Q: What does transition-state theory with Eckart tunneling on PBE0-D3(BJ)//ωB97X-D3(BJ) give for the gas-phase ligand exchange MoO2Br2 + TiCl4 → MoO2BrCl + TiBrCl3 (remark: not checked against measurements; a lower saddle may exist)?
A: The log10 of the high-pressure-limit rate constant (cm³ molecule⁻¹ s⁻¹) at 100 °C is -19.3, the log10 of the high-pressure-limit rate constant (cm³ molecule⁻¹ s⁻¹) at 200 °C is -18.5, the log10 of the high-pressure-limit rate constant (cm³ molecule⁻¹ s⁻¹) at 300 °C is -18.0 and the log10 of the high-pressure-limit rate constant (cm³ molecule⁻¹ s⁻¹) at 400 °C is -17.6.

Q: What does transition-state theory with Eckart tunneling on CCSD(T)//ωB97X-D3(BJ) give for the homogeneous gas reaction in which BHBr$_2$ and SiH$_4$ swap ligands to yield BH$_2$Br and SiH$_3$Br (remark: not checked against measurements; its basis overbinds saddles with such heavy atoms, so the barrier is probably too low)?
A: The log10 of the high-pressure-limit rate constant (cm³ molecule⁻¹ s⁻¹) at 100 °C is -24.6, the log10 of the high-pressure-limit rate constant (cm³ molecule⁻¹ s⁻¹) at 200 °C is -22.2, the log10 of the high-pressure-limit rate constant (cm³ molecule⁻¹ s⁻¹) at 300 °C is -20.6 and the log10 of the high-pressure-limit rate constant (cm³ molecule⁻¹ s⁻¹) at 400 °C is -19.4.

Q: What does transition-state theory with Eckart tunneling on PW6B95-D3(BJ)//ωB97X-D3(BJ) give for the gas-phase reaction Al(C$_2$H$_5$)(NH$_2$)$_2$ + NH$_3$ → Al(NH$_2$)$_3$ + C$_2$H$_6$ (remark: the same calculation in ωB97M-V missed its lab check on rates)?
A: The log10 of the high-pressure-limit rate constant (cm³ molecule⁻¹ s⁻¹) at 100 °C is -19.2, the log10 of the high-pressure-limit rate constant (cm³ molecule⁻¹ s⁻¹) at 200 °C is -18.1, the log10 of the high-pressure-limit rate constant (cm³ molecule⁻¹ s⁻¹) at 300 °C is -17.2 and the log10 of the high-pressure-limit rate constant (cm³ molecule⁻¹ s⁻¹) at 400 °C is -16.5.

Task: estimate the transition-state theory with Eckart tunneling on ωB97M-V//ωB97X-D3(BJ) result for the gas-phase ligand exchange Rh(EtCp)(cod) + Al(CH3)3 → Rh(CH3)(cod) + Al(EtCp)(CH3)2 (cod: 1,5-cyclooctadiene) (remark: not checked against measurements).
Answer: log10 of the high-pressure-limit rate constant (cm³ molecule⁻¹ s⁻¹) at 100 °C -30.5, log10 of the high-pressure-limit rate constant (cm³ molecule⁻¹ s⁻¹) at 200 °C -25.8, log10 of the high-pressure-limit rate constant (cm³ molecule⁻¹ s⁻¹) at 300 °C -23.6 and log10 of the high-pressure-limit rate constant (cm³ molecule⁻¹ s⁻¹) at 400 °C -22.3